DFT results

According to rev-vdW-DF2//r2SCAN+rVV10, the reaction B-O-H* + Hf(NMe2)4 → B-O-Hf(NMe2)3* + HNMe2 (next cycle's ligand exchange; following O-H* + BCl3 → O-BCl2* + HCl and then O-BCl2* + H2O → O-BCl(OH)* + HCl and then O-BCl(OH)* + H2O → O-B(OH)2* + HCl; the grafted B is bonded to one O of the surface) on α-cristobalite SiO2(101) with single silanols (one OH per surface Si) at 4.9 per nm² (1.63 nm² slab cell) (remark: r2SCAN+rVV10 missed its lab check on barriers; a lower path may exist) has an E_a (relative to the adsorbed state) of 0.50 eV, an E_TS − E(separated reactants) of -1.20 eV, a reverse activation energy from the adsorbed products of 1.33 eV and an E_a,overall incl. desorption (largest energy increase from any state to a later one) of 1.63 eV.

According to optB88-vdW//r2SCAN+rVV10, the reaction MoO2Cl* + H2 → MoHO2* + HCl on AlN(0001) surface (3/4 ML NH2 + 1/4 ML NH3 atop Al) bearing N-MoO2Cl* formed from N-H* and MoO2Cl2 with release of HCl (lateral cell area: 1.00 nm²) (remark: not checked against measurements; the polar slab has an unscreened field; the precursor's own reaction is doubtful; the reference surface relaxed to a lower form) has an activation energy E_a referenced to the adsorbed state of 1.63 eV, an energy of the transition state with respect to the separated reactants of 1.51 eV, a reaction energy from the separated reactants to the separated products of 1.81 eV and an energy of the separated products relative to the separated reactants, with surface annealing of 1.56 eV.

According to rev-vdW-DF2//r2SCAN+rVV10, the reaction AsH2C(CH3)3(g) → AsHC(CH3)3* + H* (dissociative adsorption; AsHC(CH3)3 goes to the Si atom and H to the Ge atom) at the two atoms of one dimer (bare Si and bare Ge) on otherwise hydrogen-covered silicon (001)-(2×1) surface (2.36 nm² slab cell) (remark: r2SCAN+rVV10 missed its lab check on barriers) has an E_a (relative to the adsorbed state) of 0.55 eV, an E_TS − E(separated reactants) of -0.68 eV and a reverse barrier of 1.38 eV.

At the rev-vdW-DF2//r2SCAN+rVV10 level, the reaction H* + H* → H2(g) (recombinative desorption) with one atom from each of two neighbouring top atoms that aren't dimerised (SiH-H and SiH-H) on H-passivated Si(001)-(2×1) with −1.5% biaxial in-plane strain (2.29 nm² slab cell) (remark: r2SCAN+rVV10 missed its lab check on barriers; a lower path may exist) shows a forward activation energy of 2.57 eV and a reverse activation energy from the adsorbed products of 2.49 eV.

At the RPBE//r2SCAN+rVV10 level, the ligand transfer O* + BBr3 → O-BBr2* + Br*, which hands Br to a top Mo atom (originally bonded to 6 O) on unmodified α-MoO3(010) surface (lateral cell area of 1.29 nm²) (remark: not checked against measurements; a higher saddle may lie on the way; its electronic state is in doubt; the slab may be too thin) shows an activation energy E_a, referenced to the adsorbed state of 0.71 eV and a highest overall barrier between any state and a later state on the energy profile of 1.47 eV.

According to rev-vdW-DF2//r2SCAN+rVV10, the reaction WOCl4 → WOCl3* + Cl* (with one of the surface's O pulled off it and onto the W in the product's settled form) on amorphous Al2O3 surface bearing 7.2 OH groups per nm² (lateral cell area: 1.11 nm²) (remark: r2SCAN+rVV10 missed its lab check on barriers; a higher saddle may lie on the way; includes a surface proton's move; one patch of a glass that a learned potential made; other bonds change too; the slab has a lower form) has an activation energy E_a referenced to the adsorbed state of 0.61 eV.

At the optB88-vdW//r2SCAN+rVV10 level, the reaction Mo(CO)5* + H2 → Mo(CO)5(H2) (which leaves the surface) on OH-terminated amorphous TiO2 (4.1 groups/nm²) with Mo(CO)5* from Mo(CO)6 adsorption (CO given off as the byproduct) (lateral cell area: 1.46 nm²) (remark: not checked against measurements; one patch of a glass that a learned potential made) shows an activation energy E_a referenced to the adsorbed state of 0.72 eV, an energy of the transition state with respect to the separated reactants of 0.63 eV, an energy of the adsorbed products relative to the separated reactants of 0.13 eV, a reaction energy from the separated reactants to the separated products of 0.92 eV and a by-product desorption energy of 0.80 eV.

At the HSE06-D3(BJ)//r2SCAN+rVV10 level, the ligand transfer O* + CF4 → O-CF3* + F*, which hands F to a top Zn atom (originally bonded to 3 O) on bare wurtzite ZnO(10-10) (1.34 nm² cell) (remark: not checked against measurements) shows an activation energy E_a, referenced to the adsorbed state of 2.52 eV, an E_TS − E_separated reactants of 2.30 eV, a reverse barrier of 3.77 eV and a highest overall barrier between any state and a later state on the energy profile of 2.52 eV.